Computed values

* trigonal MnCo2 (P-3m1): r²SCAN u_rms of Mn along c at 298 K 0.058 Å, u_rms,⊥c(Mn, 298 K) 0.068 Å, u_rms of Co along c at 298 K 0.069 Å, u_rms,⊥c(Co, 298 K) 0.065 Å
* La2EuS4 (I-42d), at 600 K: r²SCAN cutoff frequency for 50% of the phonon heat transport 36 cm^-1, cutoff frequency for 90% of the phonon heat transport 96 cm^-1
* Mg2Cr3VS8 (R-3m): r²SCAN constant-volume specific heat capacity at 298 K 0.597 J/(g K)
* tetragonal Hf3Ir5B2 (P4/mbm), conduction-band electrons: HSE06+SOC Seebeck coefficient at 900 K and a carrier concentration of 1e+18 cm⁻³ -2 μV K⁻¹, Seebeck coefficient at 900 K and a carrier concentration of 1e+19 cm⁻³ -2 μV K⁻¹, Seebeck coefficient at 900 K and a carrier concentration of 1e+20 cm⁻³ -2 μV K⁻¹, Seebeck coefficient at 900 K and a carrier concentration of 1e+21 cm⁻³ 0 μV K⁻¹
* monoclinic In6Se7 (P21/m), at 300 K: r²SCAN+rVV10 lattice thermal conductivity κL in the a direction 0.48 W m⁻¹ K⁻¹, phonon thermal conductivity along b 0.83 W m⁻¹ K⁻¹, κ_lat (c axis) 0.39 W m⁻¹ K⁻¹
* Cu2MgSnSe4 (P-42m), electrons: HSE06+SOC largest ratio of power factor to scattering time at 300 K with a thermopower of at least 100 μV/K in magnitude 1.8 ×10¹⁰ W/(m K² s), largest ratio of power factor to scattering time at 600 K with a thermopower of at least 100 μV/K in magnitude 7.0 ×10¹⁰ W/(m K² s)
* triclinic ordered CuIn0.5Al0.5Se0.5S1.5 (P1): r²SCAN highest phonon frequency ω_max 447 cm^-1, highest LO phonon frequency at Γ 447 cm^-1, average phonon frequency ⟨ω⟩ 205 cm^-1, Debye temperature ΘD based on the mean phonon frequency ⟨ω⟩ 393 K, largest frequency gap in the phonon band structure 43 cm^-1, ZPE 38.1 meV per atom
* monoclinic perovskite bismuth scandium oxide: r²SCAN Bi root mean square displacement (1D RMSD) at 298 K 0.082 Å, Sc root mean square displacement (1D RMSD) at 298 K 0.070 Å, O root mean square displacement (1D RMSD) at 298 K 0.096 Å